DFT results

Task: estimate the PBEsol ΔSCF on r²SCAN+rVV10 geometries result for a Cr atom (in C4CrO4; bonded to 4 C, and to 3 Ir of the surface) of reacted Cr(CO)6 (split into C4CrO4 (on Ir) and 2 × CO (on Ir)) on bare Ir(111) (coverage 0.98 per nm²) (remark: not checked against measurements; other products may be lower; less sure for a transition metal in a compound).
Answer: shift in Cr 2p3/2 core ionisation energy (binding energy plus adsorbate-free surface work function) relative to chromium attached to 6 C in Cr(CO)₆ gas -2.25 eV

Task: estimate the RPBE//r²SCAN+rVV10 result for the etch step *RuF3 + *F → RuF4(g) (the Ru is an adatom, and takes F from the terrace) on Ru(0001) whose terrace holds 4.0 F atoms per nm² (1.01 nm² cell) (remark: not checked against measurements; a structure isn't fully relaxed; the open-shell product is less sure).
Answer: product desorption energy 2.30 eV and desorption energy of the gas-phase product from its most stable adsorbed configuration found 2.21 eV

Task: estimate the HSE06 hybrid DFT result for the V_O-V_O complex in α-quartz germanium oxide (P3₁21) (charge +1, spin 1/2, about C1 symmetry, nucleus: O with 2 Ge at 1.73 to 1.77 Å, 3.55 Å from the atom with the most spin) (remark: this charge is never the stable one).
Answer: ¹⁷O isotropic hyperfine coupling constant -19.1 MHz, A_dip(¹⁷O) (A∥ = A_iso + 2A_dip) -3.73 MHz, ¹⁷O NQCC -7.88 MHz, electric field gradient asymmetry parameter 0.44, integrated spin magnetization in the atom's Voronoi volume 0.021 electrons and PAW-sphere s spin population of the atom 0.002 electrons

Q: What does ωB97M-V/C-PCM//B3LYP-D4 give for the aqueous cleavage of the Ge-O bond of Ge(OH)3-OSiH3 (a cluster model of SiGe's oxide) by two HF (3 further explicit waters, etchant at 1 mol/L, its parts already together, a second alternative to the lowest path found, associative path) (remark: this method missed its lab check)?
A: The Gibbs energy of activation at 25 °C taken as the largest increase from the reactants or any preceding minimum is 47.5 kJ mol⁻¹.

Task: estimate the transition-state theory with Eckart tunneling on CCSD(T)//ωB97X-D3(BJ) result for the gas-phase oxidative addition IrCl3 + HCl → IrHCl4 (remark: the same calculation in ωB97M-V missed its lab check on rates; may be far slower at low pressure; strong spin-orbit coupling is left out; its basis overbinds saddles with such heavy atoms, so the barrier is probably too low).
Answer: log₁₀ of the second-order rate constant (cm³ molecule⁻¹ s⁻¹) in the infinite-pressure limit at 100 °C -13.5, log₁₀ of the second-order rate constant (cm³ molecule⁻¹ s⁻¹) in the infinite-pressure limit at 200 °C -13.4, log₁₀ of the second-order rate constant (cm³ molecule⁻¹ s⁻¹) in the infinite-pressure limit at 300 °C -13.4 and log₁₀ of the second-order rate constant (cm³ molecule⁻¹ s⁻¹) in the infinite-pressure limit at 400 °C -13.3

Q: What does LAK on r²SCAN geometries give for a Ga atom (bonded to 4 O at 1.83 to 1.96 Å) in amorphous indium gallium zinc oxide with an atomic ratio of In:Ga:Zn = 3:2:1 (defect-free, quenched sample 1) (remark: such values missed their lab check; a learned potential made the glass)?
A: The ⁷¹Ga quadrupole coupling constant (C_Q) is -24.6 MHz.

Q: What does HSE06 on r²SCAN+rVV10 geometries give for a free-standing (010) slab of polar orthorhombic (Pca21) ZrO₂ with 4 cation layers (polar axis c, with 2 × (O replaced by 2 F) on each face per 27 Å² cell) (remark: not checked against measurements; it may have no barrier to the lower form; only metastable; the k-mesh can miss a band edge)?
A: The higher of the two faces' vacuum levels minus the valence band edge energy is 10.56 eV, the lower of the two faces' vacuum levels minus the valence band edge energy is 8.64 eV, the higher-vacuum-level-side electron affinity is 5.12 eV, the electron affinity χ at the face with the lower vacuum level is 3.21 eV and the computed electronic band gap (counting any surface states) is 5.4 eV.

Q: What does LAK on r²SCAN geometries give for an O atom (bonded to 3 In and 1 Zn; 3.31 Å from the defect) at interstitial H (charge -1; as H on metal; nearest metals Zn at 1.7 Å, Zn at 1.7 Å, Zn at 1.8 Å, Zn at 2.8 Å and In at 3.2 Å) in In-Zn-O in the amorphous phase (In:Zn at. ratio 1:2) (remark: such values missed their lab check; a learned potential made the glass; it may ionize in a larger cell; usually not the lowest form at this charge)?
A: The oxygen-17 quadrupolar coupling C_Q is 2.03 MHz.

Q: What does r²SCAN on HSE06 geometries give for a Feᵢ center in zinc-blende Si₀.₅Ge₀.₅ (F-43m) (an ordered alloy, charge 0, spin 1, about Td symmetry, nucleus: Si with 4 Ge at 2.40 to 2.42 Å and 1 Fe at 2.42 Å, 2.42 Å from the atom with the most spin, mean of 4 alike) (remark: the isotropic part lacks core polarization)?
A: The isotropic ²⁹Si hyperfine parameter A_iso is -0.82 MHz and the axial spin-dipolar term b of the ²⁹Si A-tensor (A∥ = a_iso + 2b) is 2.07 MHz.

Q: What does HSE06 on r²SCAN+rVV10 geometries give for orthorhombic antipolar Hf₀.₅Zr₀.₅O₂ (space group No. 61, Pbca) containing gallium on 6.25% of its cation sites and charge-balancing oxygen vacancies on 1.56% of its O sites (clamped to the polar phase's (111) plane at +2% biaxial strain, in its own lowest orientation, one quasi-random Hf15Zr15Ga2O63 cell) (remark: not checked against measurements)?
A: The ΔE relative to the polar Pca2_1 film is 11.8 meV per formula unit.

Task: estimate the r²SCAN + T-matrix and Boltzmann transport result for a Znᵢ center in α-aluminium oxide (R-3c) (charge +2, no free-carrier scattering, 1e20 defects/cm³, averaged over directions) (remark: this method missed its lab check on dopants that give free carriers; the defect's scattering is probably a little low).
Answer: reduction in lattice thermal conductivity at 300 K 26 % and 1/κ_defective − 1/κ_pristine at 300 K 8.9 m K/kW

Task: estimate the rev-vdW-DF2 result for a SiH₂N(CH₃)₂ surface species on ScSi(010) with Sc and Si in the topmost layer (axis lengths c < a < b) (remark: this method missed its lab check; the program warned about an electronic state).
Answer: formation energy referenced to gas-phase CH₄, NH₃, SiH₄ and H₂ 0.13 eV

Q: What does r²SCAN+rVV10//rev-vdW-DF2 give for HCHO on Si-terminated C54-TiSi₂(111) (remark: the same calculation in rev-vdW-DF2 missed its lab check)?
A: The adsorption energy, with more negative values meaning stronger binding is -1.73 eV and the reaction energy to form it from the gases CH₄, H₂O and H₂ is 0.88 eV.

Task: estimate the r²SCAN+rVV10 result for a (111) superlattice of perovskite SrTiO3 and SrSnO3 (1 and 1 cation planes in turn, stress-free, space group P21/c, pseudocubic axes a ≤ b ≤ c) (remark: not checked against measurements).
Answer: unit cell parameter a 3.958 Å, lattice parameter b 3.972 Å, c-axis length 3.972 Å, volume per formula unit 62.44 Å³, mean octahedron–anion–octahedron bond angle 164.9 deg and largest deviation of α, β or γ from 90° 0.2 deg

Task: estimate the LC-ωPBE-D3(BJ)/SMD//B3LYP-D4 result for F⁻ attack on a Si(OH)₃-OSi(OH)₃ cluster representing SiO₂ with Si–O bond rupture in aqueous medium (no further explicit waters, etchant at 1 mol/L, associative path) (remark: this method missed its lab check; with so few waters the separated reactants lie too high, so the etchant seems too reactive).
Answer: Gibbs free energy of the reactant complex relative to the separated reactants at 25 °C -61.3 kJ mol⁻¹, Gibbs free energy change at 25 °C from the separated reactants to transition state 1 (Si-F bond-forming step) -33.0 kJ mol⁻¹, Gibbs free energy of the intermediate (adduct) relative to the separated reactants at 25 °C -54.6 kJ mol⁻¹, ΔG of TS2 vs. separated reactants (Si–O cleavage, 25 °C) -12.5 kJ mol⁻¹ and product-complex free energy at 25 °C, referenced to the free reactants -27.4 kJ mol⁻¹

Q: What does r²SCAN on r²SCAN+rVV10 geometries give for Sc in place of Al at the 180° domain wall on (10-10) in wurtzite AlN (the zigzag inversion boundary IDB*, at +4% biaxial strain across the polar axis, charge 0, one defect per 94 Å² of wall, wall moving held flat) (remark: not checked against measurements)?
A: The ΔE‡ of the domain-wall step through the defect, easier direction is 1.913 eV, the activation energy for the domain wall to step through the defect (harder direction) is 2.091 eV, the overall barrier to wall passage through the defect, lower-barrier direction is 2.198 eV, the largest overall uphill energy for the domain wall to get past the defect, harder of the two directions is 2.204 eV and the pristine-wall migration barrier for the same area of wall is 2.039 eV.

Task: estimate the r²SCAN+rVV10 result for P42/nmc-phase Hf₀.₅Zr₀.₅O₂ (tetragonal) (clamped to the polar phase's (011) plane at 0% biaxial strain, in its own lowest orientation, one quasi-random Hf16Zr16O64 cell).
Answer: mean Z* of Hf 5.30 e, mean Z* of Zr 5.38 e and mean Z* of O -2.67 e

Q: What does LAK on r²SCAN geometries give for an In atom (neighbours O at 2.12, 2.18, 2.20, 2.20, 2.21 and 2.30 Å; nearest metal Zn at 3.11 Å; 6.17 Å from the defect) at an O vacancy holding one H (charge 0; as H on metal; the missing O was bonded to 1 In and 2 Ga; nearest metals Ga at 1.9 Å, In at 2.1 Å, Ga at 2.6 Å, Zn at 2.7 Å and In at 3.3 Å) in amorphous indium gallium zinc oxide with an atomic ratio of In:Ga:Zn = 1:2:1 (remark: not checked against measurements; a learned potential made the glass; the isotropic part lacks core polarization; this form is never the stable one in HSE06)?
A: The isotropic ¹¹⁵In HFCC is 46.9 MHz, the ¹¹⁵In hyperfine interaction along the principal axis of weakest coupling is 44.3 MHz, the intermediate-magnitude principal value of the ¹¹⁵In hyperfine tensor is 44.5 MHz and the A_max(¹¹⁵In) (hyperfine principal value of largest magnitude) is 52.0 MHz.

Task: estimate the CCSD(T)//ωB97X-D3(BJ) result for the gas-phase electron-impact dissociative ionization e + IrO₂H → IrO₂⁺ + H + 2e (remark: not checked against measurements; some of this molecule's thresholds have a large triples correction).
Answer: thermochemical onset at 0 K 13.87 eV

Task: estimate the r2SCAN meta-GGA result for an In atom (bonded to 6 O; to 5 O without the defect; 3.76 Å from the defect) at interstitial H (charge -1; as H on metal; nearest metals Ga at 1.5 Å, Ga at 1.9 Å, Ga at 3.1 Å, Ga at 3.6 Å and In at 3.8 Å) in amorphous indium gallium zinc oxide with an atomic ratio of In:Ga:Zn = 2:3:1 (remark: such values missed their lab check, which had only other elements; a learned potential made the glass; usually not the lowest form at this charge; includes a lasting rearrangement of the glass).
Answer: ¹¹⁵In nuclear quadrupole coupling constant (C_Q) -272 MHz and quadrupolar asymmetry parameter ηQ 0.65

Task: estimate the B2GP-PLYP-D3(BJ)//ωB97X-D3(BJ) result for the gas-phase electron-impact reaction e + CF₃CH₂OH → CF₃CH₂⁺ + OH + 2e with rearrangement of the cation (parent molecule: 2,2,2-trifluoroethanol) (remark: this method's mean absolute error is over its lab check's limit).
Answer: thermochemical onset at 0 K 12.91 eV

Q: What does ωB97M-V//ωB97X-D3(BJ) give for gaseous AlHI (name: hydridoiodoaluminium) (remark: not checked against measurements)?
A: The IE_v is 7.86 eV, the vertical EA is 1.37 eV, the adiabatic electron affinity EA_ad is 1.95 eV and the anion vertical detachment energy is 2.28 eV.

Q: What does rev-vdW-DF2 give for CH3CH2SH(ads) on the clean (110) face of RuAl (coverage 1.00 per nm², intact) (remark: the same calculation in r2SCAN+rVV10 missed its lab check; at best metastable, as a reacted form is lower in r2SCAN+rVV10)?
A: The Ead (negative values indicate attraction to the surface) is -1.64 eV.

Task: estimate the r2SCAN meta-GGA result for an ordered alloy with B on 1 of 8 Al sites in aluminium nitride (P6₃mc) (wurtzite structure, neutral Al7BN8 cell of symmetry P3m1, in tension along [0001], other stresses relaxed).
Answer: transverse strain along [2-1-10] at 8.8% tensile strain -1.3 %